[PET-OMat-S (machine-learned potential)] monoclinic HgGa2Se2Te2 [C2]: bulk modulus B0 = 28 GPa
[optB88-vdW] tetragonal Tl2CdZnF6 [P4/mmm]: bulk modulus B0 = 79 GPa